Computed values

Q: What does r2SCAN meta-GGA give for rhombohedral InF3 (indium fluoride) (R-3c)?
A: The conduction-band effective mass is 0.51 m0.

Task: estimate the r2SCAN meta-GGA result for cubic CoLiSbSc (F-43m).
Answer: E_above_hull 145 meV atom⁻¹, E_coh 3.76 eV/atom, ρ 6.44 g/cc and formation enthalpy with spin-orbit coupling -0.543 eV/atom

Q: What does r2SCAN meta-GGA give for monoclinic Mg3O8Ta2 (C2/c)?
A: The average Bader volume of Mg is 5.2 Å³, the average Bader volume of Ta is 9.1 Å³ and the average Bader volume of O is 15.8 Å³.

Task: estimate the r2SCAN meta-GGA result for cubic CoCu6S8Sn (F-43m).
Answer: free-carrier plasma frequency 2.47 eV, square root of the mean-square Fermi velocity 2.54 ×10⁵ m/s, resistivity–mean free path product (ρλ) 24.2 ×10⁻¹⁶ Ω m² and spin polarisation of the current 57 %

Q: What does r2SCAN meta-GGA give for FeGeOS (P212121)?
A: The enthalpy of formation is -0.79 eV/atom.

Task: estimate the r2SCAN meta-GGA result for monoclinic CsF10Pu3 (Cm).
Answer: calculated minimum direct energy gap 0.88 eV and calculated band gap in the presence of spin-orbit coupling 0.71 eV

Task: estimate the r2SCAN meta-GGA result for monoclinic MnS8Ti4 (C2/m).
Answer: Mn 3d PDOS per atom integrated over occupied states 5.3, manganese 3d band centre (filled states only, Fermi level at zero) -3.43 eV, Ti 3d PDOS per atom integrated over occupied states 2.7, titanium 3d band centre (filled states only, Fermi level at zero) -3.46 eV, S 3p PDOS per atom integrated over occupied states 4.6 and sulfur 3p band centre (filled states only, Fermi level at zero) -3.79 eV

Q: What does r2SCAN meta-GGA give for ScIrPdIn (F-43m)?
A: The enthalpy of formation is -0.80 eV/atom.

Task: estimate the r2SCAN meta-GGA result for tetragonal PtRu3V2 (I41/amd).
Answer: volume-normalised absorption cross-section of a small spherical particle in water over 400–700 nm 7.3 μm²/μm³ and volume-normalised absorption cross-section of a small spherical particle in water over 700–1350 nm 2.5 μm²/μm³

Q: What does r2SCAN meta-GGA give for trigonal HoIO6Sr (P-31c)?
A: The enthalpy of formation is -2.10 eV/atom.

Task: estimate the r2SCAN shifted to the HSE06 gap result for monoclinic AsLiSSe (Pm).
Answer: n(0) 4.16, ε_inf 17.3, index of refraction n for 589 nm light 3.48, optical birefringence (λ → ∞) 2.450, refractive-index anisotropy at 589 nm 0.755 and energy at which direct absorption first reaches 1 per micrometre 0.56 eV

Task: estimate the r2SCAN meta-GGA result for trigonal O12Rb2TeW3 (P31c).
Answer: ratio of bulk to shear moduli (K/G) 2.13, longitudinal sound velocity v_L 3.91 km s⁻¹, shear sound velocity 2.10 km s⁻¹, Debye velocity 2.35 km s⁻¹, Debye temperature 279 K and minimum lattice thermal conductivity 0.72 W/(m K)

Task: estimate the r2SCAN+rVV10 result for monoclinic BrCl6Rb (C2/m).
Answer: d_NN(Cl–Cl) 2.04 Å, shortest Br–Cl distance 2.40 Å and shortest Rb–Cl distance 3.28 Å

Q: What does r2SCAN+rVV10 give for orthorhombic Pa2Rb2S5 (Cmce)?
A: The calculated minimum direct energy gap is 0.25 eV and the calculated band gap in the presence of spin-orbit coupling is 0.11 eV.

Q: What does r2SCAN+rVV10 give for monoclinic BiCeK2S4 (P2/m)?
A: The mean atomic volume is 27.4 Å^3/atom.

Q: What does r2SCAN meta-GGA give for CaTiPt2Al (I-4m2) (remark: metallic, and in good metals electrons carry most of the heat)?
A: The electronic contribution to the thermal conductivity at 300 K (Wiedemann–Franz law) is 13 W/(m K), the ratio of bulk to shear moduli (K/G) is 3.65, the longitudinal sound velocity v_L is 4.29 km s⁻¹, the shear sound velocity is 1.92 km s⁻¹, the Debye velocity is 2.17 km s⁻¹, the Debye temperature is 241 K and the minimum lattice thermal conductivity is 0.63 W/(m K).

Q: What does r2SCAN meta-GGA give for NbPtAuZn (P4mm)?
A: The spectral position of the reflectivity minimum is 460 nm and the dip reflectivity R_dip is 45 %.

Task: estimate the r2SCAN+rVV10 result for hexagonal Rb3AuO (rubidium auride oxide) (P63/mmc).
Answer: calculated energy band gap 1.17 eV

Q: What does r2SCAN meta-GGA give for LaRu2SiAs (I4mm)?
A: The ρλ product along the least favorable axis is 24.1 ×10⁻¹⁶ Ω m².

Q: What does r2SCAN meta-GGA give for BaPt6B4 (P-3m1)?
A: The d_NN(B–B) is 1.83 Å, the shortest Pt–B distance is 2.19 Å and the shortest Ba–Pt distance is 3.39 Å.

Q: What does r2SCAN meta-GGA give for monoclinic CoSi2Y2 (C2/m)?
A: The density of electronic states at ε_F is 0.53 per eV per atom.

Task: estimate the r2SCAN+rVV10 result for orthorhombic AsGe2Te3 (Immm).
Answer: bulk modulus B 60 GPa

Q: What does r2SCAN meta-GGA give for orthorhombic BeLuPt2 (Cmcm)?
A: The hyperbolic window width is 0.00 eV and the mean imaginary part of the interband dielectric function from 800 to 2500 nm is 35.

Q: What does r2SCAN+rVV10 give for monoclinic AlKMgSb2 (C2/m)?
A: The mean Bader charge on potassium atoms is 0.80 e, the mean Bader charge on magnesium atoms is 1.56 e, the mean Bader charge on aluminum atoms is 1.62 e and the mean Bader charge on antimony atoms is -1.99 e.